gaseous N,N-dimethylpropylamine (NMe2Pr), C atom (bonded to 2 H, N and C), single molecule in vacuum by RPBE ΔSCF on r2SCAN+rVV10 geometries -> core-level C 1s binding energy (from the vacuum level, calibrated to one measured line) 290.99 eV, core-level C 1s binding-energy shift (relative to C bonded to 4 H in gaseous CH4) 0.15 eV
H-covered Si(110), reaction GeH2(g) + H* → GeH3* (insertion in a surface bond) at a surface Si atom, in-plane supercell area 1.25 nm² by r2SCAN+rVV10 (remark: not checked against measurements) -> activation barrier (from the adsorbed state) 0.16 eV, transition-state energy (relative to the separated reactants) -0.76 eV, reverse barrier 1.44 eV
bare Ru(0001), reaction Zr(NMe2)4 → C8H23N4Zr* + H* (by C-H scission; Zr(NMe2)4 = tetrakis(dimethylamido)zirconium), 1.01 nm² cell, gas at 10 Pa by transition-state theory on optB88-vdW//r2SCAN+rVV10 (remark: r2SCAN+rVV10 missed its lab check on sticking probabilities; crowded by its periodic images) -> Arrhenius activation energy of the reaction from the adsorbed state (250 °C) 0.37 eV, log10 of the rate constant of the reaction from the adsorbed state in s⁻¹ (250 °C) 9.6, log10 of the reverse rate constant in s⁻¹ (250 °C) 5.2, log10 of the reaction probability per collision (250 °C) 0.0
α-GaN, interstitial sulfur diffusion, path: the lowest for long-range travel within one plane, charge 0 by HSE06 hybrid DFT (remark: a rival form or path lies close; not checked against measurements) -> migration volume (positive if pressure raises the barrier) -0.7 Å³, slope of the migration barrier with tensile biaxial strain in the (001) plane -18 meV/%, slope of the migration barrier with tensile strain under uniaxial stress along [100] (minimum over orientations) -41 meV/%, slope of the migration barrier with tensile strain under uniaxial stress along [100] (maximum over orientations) 64 meV/%
N on O's site in amorphous InGaZnO4, at an O site originally bonded to Ga at 1.86 Å, In at 2.17 Å, Zn at 2.18 Å, Zn at 2.19 Å by r2SCAN meta-GGA (remark: a learned potential made the glass; not checked against measurements, and a related check on crystals missed; a single hole may be bound too weakly; one site in one model) -> transition level below conduction band (+1/0) 0.31 eV, transition level below conduction band (0/-1) 0.37 eV, transition level above valence band (+1/0) 1.12 eV, transition level above valence band (0/-1) 1.06 eV
unimolecular decomposition of isolated LaBr⁺ to La and Br⁺ by ωB97M-V//ωB97X-D3(BJ) (remark: not checked against measurements; includes a large, rough spin-orbit shift; an atom's spin-orbit lowering may be too small) -> dissociation energy at 0 K 10.46 eV
amorphous Ta2O5 with 4.7 OH/nm², reaction O-H* + MoO2Cl2 → O-MoO2Cl* + HCl at a full inhibitor layer of bis(dimethylamino)dimethylsilane (bound by SiMe2(NMe2)2 + H* → SiC4H12N* + C2H7N; 3.1 per nm²), in-plane cell area 1.27 nm² by HSE06-D3(BJ)//r2SCAN+rVV10 (remark: not checked against measurements; one patch of a glass that a learned potential made; the slab has a lower form) -> reaction energy (from the separated reactants to the adsorbed products) 0.32 eV
clean Mo(110), C atom (in C2H6Si; bonded to 3 H and Si, and to Mo of the surface) of the adsorbed product of the step SiMe3* → SiMe2* + Me* (earlier: SiMe3(NMe2) dissociates at its bond to NMe2), areal coverage of 0.89 per square nanometer by r2SCAN ΔSCF on r2SCAN+rVV10 geometries (remark: its lab check passed, but had no case like this; the product may have lower forms) -> core-level C 1s binding energy (from the Fermi level, calibrated to one measured line) 283.98 eV
perovskite SrTiO3, (110) film clamped to the lattice of SrRuO3, space group Cc, pseudocubic axes a ≤ b by r2SCAN+rVV10 (remark: this method missed its lab check; functionals disagree on how polar it is; the cell is polar, so this may be a frozen ferroelectric's response; its symmetry isn't settled; r2SCAN+rVV10 missed a lab check of how strain shifts anatase's soft mode; omits the quantum motion that keeps real SrTiO3 non-polar) -> soft-mode frequency along a 34 cm-1, soft-mode frequency along b 34 cm-1, soft-mode frequency along c 25 cm-1, soft-mode share of the ionic permittivity along a 0.12, soft-mode share of the ionic permittivity along b 0.12, soft-mode share of the ionic permittivity along c 0.26
ferroelectric NbLiO3, point defect As_i by DD-RSH-CAM (remark: the guest may have taken a host atom's site) -> distance from the As atom to its nearest neighbour, O (charge +5) 1.80 Å, distance from the As atom to its nearest neighbour, O (charge +3) 1.81 Å, distance from the As atom to its nearest neighbour, O (charge +2) 1.81 Å
Si nitride Si-N bond cleavage by HF + H3O⁺ (SiH(OH)2-NHSiH3 cluster, water as solvent), reactants plus 3 explicit H2O, preformed etchant complex conc. 1 M, associative mechanism by PBE0-D3(BJ)/SMD//B3LYP-D4 (remark: this method missed its lab check; ωB97M-V's Si-N barriers are far below those from measured etch rates) -> Gibbs energy barrier at 25 °C (largest rise from the reactants or any minimum reached first) 28.5 kJ/mol, log10 of the Eyring rate per bond in s⁻¹ (25 °C, 1 mol/L of preassociated etchant) 7.8
aqueous cleavage of the Si-C bond of Si(OH)3-CH2SiH3 (a cluster model of SiC or SiCO) by two HF, 3 further explicit waters, etchant at 1 mol/L, its parts already together, a second alternative to the lowest path found, direct path with no adduct by ωB97M-V/C-PCM//B3LYP-D4 (remark: this method missed its lab check) -> Gibbs energy barrier at 25 °C (largest rise from the reactants or any minimum reached first) 175.1 kJ/mol
gas-phase reaction SnH2(NMe2)2 → SnH2(NMe2) + NMe2 by PBE0-D3(BJ) (remark: not checked against measurements) -> bond dissociation enthalpy at 298 K 224.9 kJ/mol, reaction entropy at 298 K and 1 bar 193 J/(mol K)
SiMe2Cl2 adsorbed on amorphous SiO2 with 4.1 OH per nm², non-dissociative adsorption, θ = 0.69 nm⁻² by ωB97M-V//r2SCAN+rVV10 (remark: the same calculation in r2SCAN+rVV10 missed its lab check; one small patch, and a learned potential made the glass; the surface is metastable, as it has a lower form) -> adsorption energy (negative if bound) -0.83 eV
WOF4* + H* → WOF3* + HF* on W(110) by optB88-vdW//rev-vdW-DF2 (remark: the same calculation in rev-vdW-DF2 missed its lab check; the saddle is only one stage's, and another may be higher; a lower path, on which other bonds change too, may exist; DFT didn't follow the whole path) -> activation barrier from the separately adsorbed reactants 2.11 eV
amorphous Ga2O3, O atom (bonded to 3 Ga; 2.53 Å from the defect) at an O vacancy (charge +2; the missing O was bonded to 3 Ga; nearest metals Ga at 2.4 Å, Ga at 2.5 Å, Ga at 2.6 Å, Ga at 3.5 Å and Ga at 3.5 Å) by HSE06 on r2SCAN geometries (remark: such values missed their lab check; a learned potential made the glass; includes a lasting rearrangement of the glass) -> quadrupole coupling C_Q of ¹⁷O 6.37 MHz
the reaction RuI* → Ru* + I* on Ru/Si-terminated CsCl-type RuSi(110) by harmonic transition-state theory on r2SCAN+rVV10//rev-vdW-DF2 (remark: the same calculation in rev-vdW-DF2 missed its lab check on barriers) -> log10 of the forward rate constant in s⁻¹ (200 °C) 6.8, log10 of the forward rate constant in s⁻¹ (300 °C) 7.8, log10 of the forward rate constant in s⁻¹ (400 °C) 8.5, log10 of the backward rate constant in s⁻¹ (300 °C, per site at unit coverages) 10.7
SiO2 on Si0.75Ge0.25(110) strained to Si, Si dangling bond (backed by three Si, a centre of the Pb family) near the interface, 0.9 Å into the Si0.75Ge0.25 from interface 1, total charge 0, reaction: Si• + H2 → Si-H + H by RPBE (remark: one path at one site in one model; the released atom ends up bonded, not free; the same calculation in HSE06 missed its lab check) -> energy of the transition state relative to the neutral dangling bond alone and H2 in the gas 1.24 eV, reaction energy from separated reactants to separated products 1.31 eV
polar orthorhombic Hf0.5Zr0.5O2 (space group 29) with a cation-site Ge fraction of 6.25%, in-plane cell vectors of the polar phase's (001) plane scaled by -3% biaxial strain, own orientation of lowest energy, one special quasi-random Hf15Zr15Ge2O64 cell by DFT-LDA (remark: not checked against measurements) -> shortest edge of the pseudocubic cell 4.827 Å, middle edge of the pseudocubic cell 5.058 Å, longest edge of the pseudocubic cell 5.261 Å
gaseous Mo(CO)(PMe3), name: carbonyl(trimethylphosphine)molybdenum by binary-encounter-Bethe (BEB) theory on Hartree-Fock orbitals with an ωB97M-V threshold (remark: not checked against measurements; Hartree-Fock's electronic state may differ from DFT's) -> total electron-impact ionization cross section at 50 eV 21.1 Å², total electron-impact ionization cross section at 70 eV 22.1 Å², total electron-impact ionization cross section at 100 eV 21.3 Å², total electron-impact ionization cross section at 200 eV 16.8 Å², total electron-impact ionization cross section at 500 eV 9.78 Å², total electron-impact ionization cross section at 1000 eV 5.92 Å²
Sn4Rh (I4_1/acd, no. 142), r2SCAN-optimized geometry by r2SCAN meta-GGA -> mean Fermi velocity 6.90 ×10⁵ m/s
clean Si0.5Ge0.5(001)-2×1, band of the Si-H stretch of SiH3 bonded to Si (one mode per cell) at the reacting site after the step SiH4(g) → SiH3* + H* (at the two atoms of one dimer (bare Si and bare Si)), 2.5 nm² per periodic cell by DFT (PBEsol) (remark: the product may have lower forms) -> mean length of the stretching bonds 1.500 Å
amorphous In-Ga-Zn-O (In:Ga:Zn = 4:2:3), O atom (bonded to 3 In and 1 Zn; 2.70 Å from the defect) at interstitial H (charge +1; as a hydroxyl; nearest metals Zn at 2.4 Å, In at 2.5 Å, Zn at 2.5 Å, In at 2.6 Å and In at 2.6 Å) by r2SCAN meta-GGA (remark: not checked against measurements; a learned potential made the glass; without the cell's charged background, about 0.2 eV higher per unit of positive charge; with the core hole its sign may differ) -> initial-state O 1s binding-energy shift (relative to its element's mean in the defect-free film) -0.15 eV, initial-state O 1s binding-energy shift (relative to the same atom without the defect) 0.09 eV
CoSi2(111) (bare, Si-Co-Si termination), C atom (in C2CoNO3; bonded to O and Co; one of 2 alike) of reacted Co(CO)3(NO) (split into C2CoNO3 (on Co and Si) and CO (on Co)), areal coverage of 0.91 per square nanometer by r2SCAN on r2SCAN+rVV10 geometries (remark: other products may be lower) -> Bader charge of C (ground state) 0.98 e, Bader charge of C (with the core hole, counting its charge) 0.34 e, adsorbate's gain of Bader electrons with the core hole (which overstates the charge transfer) 0.85